Computed values

IrSeBr (#186)
functional: r2SCAN+rVV10
volume per atom: 22.8 Å³/atom

LaLuSb (I4/mmm)
functional: r2SCAN meta-GGA
theoretical density: 7.95 g/cm3
ΔE vs. competing phases: 49 meV atom⁻¹
E_coh: 4.58 eV/atom
N(E_F): 0.87 per eV per atom

Tl3SbSe3 (#160)
functional: HSE06 hybrid DFT
calculated E_g^dir: 1.48 eV

TlAl3Te5 (#11)
functional: r2SCAN+rVV10
theoretical density: 5.13 g/cm3
ΔE vs. competing phases: 75 meV atom⁻¹
E_coh: 3.36 eV/atom

Mn4Ni4H (#139)
functional: r2SCAN meta-GGA
theoretical density: 7.44 g/cm3
ΔE vs. competing phases: 23 meV atom⁻¹
E_coh: 4.00 eV/atom
N(E_F): 0.34 per eV per atom

LaVGe (#139)
functional: r2SCAN meta-GGA
maximum local magnetic moment: 2.26 Bohr magnetons
magnetization: 0.00 T
abs(P(E_F)): 0.0 %
energy change from FM to the most stable non-FM ordering: -82.7 meV per magnetic atom

KCo2F6 (#216), element: Co
functional: r2SCAN+U+V (U and V by linear response)
r2SCAN+U+V band gap: 3.26 eV

As2Te3 (C2/m)
functional: rev-vdW-DF2
E_f: 0.04 eV/atom
experimental value: As2Te3 (monoclinic, C2/m): formation enthalpy -37.7 kJ/mol, or -0.0781 eV/atom (298.15 K)